DFT results

| Compound | Case | Method | Remark | Result |
|---|---|---|---|---|
| amorphous SiO₂ surface with a coverage of 4.1 OH/nm² | etch step (*O)3Si(OH) + HCOOH(g) → (*O)2Si(OCHO)(OH) + *OH (HCOOH breaking the Si-O back bond), initial d(Si-O) = 1.59, 1.62, 1.64, 1.65 Å at the reacting Si, 1.62 Å bond broken, cell area 1.45 nm² | r2SCAN+rVV10 | not checked against measurements; one patch of a glass that a learned potential made; one site of one small amorphous model; the surface is metastable, as it has a lower form | adsorption energy before reaction (negative if bound) -0.93 eV; reaction energy (from the separated reactants to the product) 0.35 eV; reaction energy (from the separated reactants to the product, at the best site found) -1.06 eV |
| GaN (10-10) (clean, 1 In in nearest like top-layer site not bonded to reaction site) | reaction Ga(CH3)3(g) → Ga(CH3)2* + CH3* (dissociative adsorption; Ga(CH3)2 goes to the N atom and CH3 to the Ga atom) at two bonded surface atoms (bare Ga and bare N), cell cross-section 1.32 nm² parallel to the surface | r2SCAN+rVV10 | not checked against measurements | adsorption energy before reaction (negative if bound) -1.74 eV; reaction energy (from the separated reactants to the product) -2.53 eV |